{"formula": "Ag2Te2Se", "sg": "C2/m, #12", "case": "(010) slab, film thickness 8.2 Å", "xc": "TASK", "N(E) within ~0.2 eV of EF [states/eV per atom]": 0.346}
{"formula": "cubic strontium titanate", "sg": "Pm-3m, #221", "case": "tungsten at the titanium position, 1/8 substitution", "xc": "PBEsol+DMFT", "largest local d moment surviving at long times in the paramagnet [μB]": 0.098, "largest instantaneous d-shell moment m_inst [μB]": 1.199}
{"formula": "GaAl3N2P2", "sg": "P3m1, #156", "case": "boron at the gallium position, 1/4 substitution", "xc": "DFT-HSE06", "calculated widest band gap in the vicinity of the Fermi level [eV]": 0.808, "calculated energy gap between occupied and unoccupied states [eV]": 0.808}
{"formula": "Ir4CuAl5", "sg": "P4/mmm", "case": "Au substituting for Cu, 1 in 4", "xc": "PET-OMat-S (machine-learned potential)", "substitutional energy [eV]": 0.01}
{"formula": "Ti2Ru3Ni2Al3", "sg": "P4mm", "case": "(110) surface, 6.4 Å film", "xc": "r2SCAN+rVV10", "work function [eV]": 4.79}
{"formula": "BaNiO2", "case": "(100) film, about 14 Å thick, with Se for the outermost O", "xc": "vdW-DF-cx", "calculated band gap [eV]": 0.00}
{"formula": "RbHgTlCl6", "sg": "P312, #149", "case": "neutral lithium in an interstitial position, supercell of 27 atoms", "xc": "DFT-r2SCAN", "maximum atomic displacement in the host lattice [Å]": 0.357}
{"formula": "Zr4N5", "sg": "I4/m", "case": "(100) surface, 7.2 Å film", "xc": "MS0", "calculated band gap [eV]": 0.00}